First-principles data

GaN [P6_3mc, no. 186], I_2 stacking fault on (0001), p = 10×10²⁰ cm⁻³; r2SCAN meta-GGA; excess volume per unit fault area, ΔV/A: 0.008 angstrom
Ge [Fd-3m, no. 227], CTB on (111), 3% compressive strain normal to the plane, including the work done against the constant normal stress; r2SCAN meta-GGA; excess volume per unit fault area, ΔV/A: 0.02 angstrom
ZnO [P6_3mc, no. 186], I_2 stacking fault on (0001), 2% biaxial compressive strain in the plane; r2SCAN meta-GGA; excess volume per unit fault area, ΔV/A: 0.013 angstrom; electron potential-energy step across the fault, towards the cation face: -0.100 eV